Calculated properties

- InGaZnO₄ in P2/m, monoclinic, oxygen divacancy (V(O)–V(O)), Ga and Zn ordered in rows, charge +1, spin 1/2, on the O site with 3 In and 1 Zn at a mean 2.12 Å and the O site with 3 In and 1 Zn at a mean 2.12 Å, about C2h symmetry, nucleus: In with 5 O at 2.12 to 2.20 Å, with the most spin, mean of 2 alike: hybrid DFT (HSE06) (remark: this charge is never the stable one; the isotropic part lacks core polarization) isotropic ¹¹⁵In hyperfine coupling a 1145 MHz, axial ¹¹⁵In hyperfine coupling b (A∥ = a + 2b) 32.3 MHz
- ZB InP, vacancy–P complex (V(In)–P(In)), charge 0, spin 1/2, about Cs symmetry, nucleus: In with 4 P at 2.55 to 2.57 Å, 2.55 Å from the atom with the most spin: hybrid DFT (HSE06) (remark: a lower, rearranged state exists; the isotropic part lacks core polarization) isotropic ¹¹⁵In hyperfine coupling a -100 MHz, axial ¹¹⁵In hyperfine coupling b (A∥ = a + 2b) -1.62 MHz
- bixbyite In₂O₃, F–Mo complex (Fᵢ–Mo(In)), charge 0, spin 1, on the In site with 6 O at a mean 2.19 Å, about C1 symmetry, nucleus: In with 6 O at 2.11 to 2.21 Å, 3.41 Å from the atom with the most spin: hybrid DFT (HSE06) (remark: the isotropic part lacks core polarization) isotropic ¹¹⁵In hyperfine coupling a 73.0 MHz, axial ¹¹⁵In hyperfine coupling b (A∥ = a + 2b) 0.94 MHz